Simulation summary

| formula | system | theory | remark | result |
|---|---|---|---|---|
| (001)-oriented ferroelectric KNbO$_{3}$ film (P4mm) sandwiched between short-circuited iridium-terminated IrAl(001) electrodes | 16 cation planes thick, ending in NbO2 below and KO above, CsCl-type IrAl strained to fit the film, abrupt single-domain model, polarized toward the top interface, reached by spontaneous reversal from the opposite polarity | RPBE on r2SCAN+rVV10 geometries | the same calculation in HSE06 missed its lab check; the electrode is strained by up to 6.1%; sensitive to the k-mesh; carriers spilled into the film in r2SCAN+rVV10, so barriers and fields reflect a pinned band edge, not the interface | Φ$_{n}$ (P pointing away from the interface) 0.05 eV; electron Schottky barrier height with polarization pointing toward the interface -0.30 eV; φ$_{Bp}$ at the interface where P points from the electrode into the film 1.59 eV; hole injection barrier at the electrode to which the polarization points 1.95 eV |
| In on Si's site near the interface of amorphous SiO2 on amorphous InGaZnO4 (model 2) | 3.0 Å into the amorphous SiO2 from interface 1, at a site bonded to 4 O | HSE | one site in one model; involves a charge at which the stack's own anions bond to each other; this method missed its lab check | effective correlation energy U_eff at charge state 0 -0.13 eV |
| a-GaZnO (Ga:Zn = 5:1) | Ga atom (bonded to 5 O; 2.95 Å from the defect) at interstitial H (charge -1; as a hydroxyl; nearest metals Ga at 2.5 Å, Zn at 2.6 Å, Ga at 2.7 Å, Zn at 2.8 Å and Ga at 3.0 Å) | LAK on r2SCAN geometries | such values missed their lab check; a learned potential made the glass; metals trap two of the electrons | C_Q (e²qQ/h) of ⁷¹Ga -22.5 MHz |
| reaction Ni(tmeda)Cl2(g) + CH3CH(CH3)OH(g) → Ni(s) + tmeda(g) + CH3C(CH3)O(g) + 2 HCl(g) | tmeda: tetramethylethylenediamine | rev-vdW-DF2 | this method missed its lab check, putting depositions too far uphill | reaction energy from total electronic energies 1.38 eV; reaction Gibbs energy at 200 °C with all gaseous species at partial pressures of 1 bar -0.55 eV; reaction Gibbs energy at 300 °C with all gaseous species at partial pressures of 1 bar -0.88 eV; reaction Gibbs energy at 400 °C with all gaseous species at partial pressures of 1 bar -1.22 eV |